| Crystal | Space group | System | Method | Volume per atom [Å3/atom] |
|---|---|---|---|---|
| RuB | P63/mmc | - | HSE | 9.9 |
| Y3Zr2N4 | P-3m1 | - | r²SCAN | 15.2 |
| Cu3SrBaO5 | Amm2, orthorhombic | -2% biaxial strain in the (001) plane | AM05 | 13.7 |
| Cd2ZnPbSe2Te2 | Cm, monoclinic | - | DFT-LDA | 28.9 |
| CuAu2SrGe | Imm2, orthorhombic | - | rVV10 | 22.1 |
| HfTiSnO6 | P312 | at 3 GPa | r²SCAN | 11.3 |
| BiSb3O8 | C2 | - | MS1 | 13.2 |
| CaNi4O8 | R-3m | -1% uniaxial strain along [0001] | PET-OMat-S (machine-learned potential) | 12.0 |
| CuLaAs | P-6m2, hexagonal | - | r²SCAN | 21.6 |
| In3PtRh2Mg3 | P-62m, hexagonal | - | PET-OMat-S (machine-learned potential) | 18.3 |
| AgHg2GaSe2S2 | Fmm2 | - | optPBE-vdW | 26.7 |
| CrB-type AlHf | - | - | PET-OMAD-S (machine-learned potential) | 18.5 |